Calculated properties

compound; space group; system; functional; remark; result
gas-phase protolysis Mo(CH2CHCH2)Cp(CO)2 + HCOOH → Mo(CH2CHCH2)(HCOO)(CO)2 + CpH; -; -; ωB97M-V//ωB97X-D3(BJ); -; "Eckart tunneling factor at the highest transition state (100 °C) 2.9; Eckart tunneling factor at the highest transition state (200 °C) 1.9; Eckart tunneling factor at the highest transition state (300 °C) 1.5; Eckart tunneling factor at the highest transition state (400 °C) 1.4"
tantalum osmium telluride (TaOsTe4); Pmn21; r2SCAN structure, axes a < b < c; DFT-r2SCAN; without dispersion, so weakly bound layers or chains may lie too far apart; ballistic conductance per area (across the (111) plane) 0.178 ×10¹⁵ S/m²
gaseous GeMe4; -; name: tetramethylgermane; ωB97X-D3(BJ); -; "Ge-C distance (center to ligand) 1.954 Å; smallest C-Ge-C angle 109 degrees; largest C-Ge-C angle 110 degrees"
aqueous conversion of [NbO(O2)2(H2O)2]⁻ (roughly pentagonal bipyramidal, singlet, ligand bound by 4 O) to [Nb(O2)2(OH)2]⁻ (pentagonal pyramidal, singlet, ligand bound by 4 O); -; "balanced by liquid water; ligand, in any protonation state: peroxide"; r²SCAN-D4/SMD//B3LYP-D4 with no outer waters; not checked against measurements; standard Gibbs energy change at 25 °C -11.8 kJ/mol
monoclinic HfO2; P21/c; C–H complex (C_O–H_i), on the O site with 3 Hf neighbours at a mean 2.08 Å, net spin 0 μB at charge +1 and 1 μB at charge 0; DFT-r2SCAN; "it has rearranged away from the named sites; a lower electronic state was found; one charge is never the lowest (negative U); the carrier changes its orbital on the way; one vibration describes it poorly; the host also self-traps holes; from an extrapolated curve; such barriers missed their lab check, and real ones can be far lower"; Marcus capture barrier (hole capture at charge 0) 0.02 eV
reaction SiHCH2CHCH2(a) → SiCH2CHCH2(a) + H(a) on δ-Ni2Si(100), Ni termination, b < a < c axis convention; -; -; harmonic transition-state theory on optB88-vdW//rev-vdW-DF2; the same calculation in rev-vdW-DF2 missed its lab check on barriers; "log10 of the forward rate constant in s⁻¹ (200 °C) 10.5; log10 of the forward rate constant in s⁻¹ (300 °C) 11.1; log10 of the forward rate constant in s⁻¹ (400 °C) 11.5; log10 of the backward rate constant in s⁻¹ (300 °C, per site at unit coverages) 10.4"
the gas-phase reaction TiCp2Cl2 + H2 → TiCpHCl2 + CpH; -; -; PBE0-D3(BJ); not checked against measurements; "reaction enthalpy at 298 K 109.4 kJ/mol; reaction entropy at 298 K and 1 bar 77 J/(mol K)"
HfF4 bulk; C2/c; etch reaction HfF4(s) + 3 CF3COOH(g) → HfF(CF3COO)3(g) + 3 HF(g); ωB97M-V//r²SCAN+rVV10; only r2SCAN+rVV10 has a lab check's verdict; overall reaction energy per atom removed 3.15 eV
wurtzite-type AlN with lutetium substituted on 16.7% of the cation sites; -; (0001) film at -2% biaxial strain, one quasi-random Al40Lu8N48 cell, single domain; DFT-r2SCAN; the same calculation in r2SCAN+rVV10 missed its lab check; piezoelectric constant d33,f of a clamped film (along its normal) 3.89 pm/V
A-type La2O3; -; Sb-on-La substitution (Sb_La), charge 0, atom: Sb with 4 O at 2.05 to 2.14 Å, part of the defect; r²SCAN ΔSCF; such values missed their lab check, which had only other elements; "core-level Sb 3d binding-energy shift (relative to Sb on La's site at charge +2) -0.69 eV; initial-state part of the Sb 3d shift (relative to Sb on La's site at charge +2) -0.70 eV; final-state (screening) part of the Sb 3d shift (relative to Sb on La's site at charge +2) 0.01 eV"
O-vacancy defect near the interface of an amorphous HfO2 film on amorphous In2O3; -; 4.2 Å into the amorphous In2O3 from interface 2, at a site bonded to 4 In; DFT-HSE06; one site in one model; "net spin moment (charge state 0) 0.00 μB; shortest distance across the vacancy, In-In (charge state 0) 2.85 Å"
Y3Cu4Sn4 intermetallic; Immm; r2SCAN structure, axes a < b < c; r²SCAN + Boltzmann transport with a constant mean free path; "this method missed its lab check; so anisotropic that a polycrystal's value can lie far from the mean"; "apparent carrier density from the size of the mean Hall coefficient at 295 K 0.575 ×10²² cm⁻³; Hall mobility at 295 K per nm of mean free path 3.23 cm²/(V s)"
amorphous Si2N2O with 1.7 NH2, 3.4 OH and 3.4 NH per nm²; -; butanethiol adsorbed, 1.18 nm² cell, gas at 10 Pa; transition-state theory on optB88-vdW//r²SCAN+rVV10; "not checked against measurements; one patch of a glass that a learned potential made; the slab has a lower form"; log10 of the equilibrium fractional coverage by the intact molecule, ignoring reactions (250 °C) -5.5
Ru(0001) surface with a 1/4 ML p(2×2) oxygen adlayer in hcp hollow sites; -; "C atom (in C9H15Pt; bonded to 3 C and Pt, and to Ru of the surface) of the adsorbed product of the step Pt(MeCp)Me3 → C9H15Pt* + H* (Pt(MeCp)Me3 dissociates at a C-H bond of the ring's methyl), coverage 0.99 per nm²"; r²SCAN ΔSCF on r²SCAN+rVV10 geometries; "its lab check passed, but had no case like this; the product may have lower forms"; core-level C 1s binding energy (from the Fermi level, calibrated to one measured line) 284.78 eV
InGaZnO4 in the amorphous state; -; "O atom (neighbours Ga at 1.85 Å (which has 4 O), In at 2.12 Å (5 O), In at 2.15 Å (5 O); 3.63 Å from the defect) at an O vacancy holding two H (charge 0; as two H on metals; the missing O was bonded to 3 In and 1 Ga; nearest metals Ga at 1.7 Å, In at 2.1 Å, In at 2.3 Å, In at 2.6 Å and Zn at 3.4 Å)"; LAK on r²SCAN geometries; "such values missed their lab check; a learned potential made the glass"; "quadrupole coupling C_Q of ¹⁷O 3.99 MHz; field-gradient asymmetry η 0.46"
gaseous TaF5(NCMe)⁻; -; doublet, anion of: (acetonitrile)pentafluorotantalum; ωB97X-D3(BJ); -; zero-point energy 1.530 eV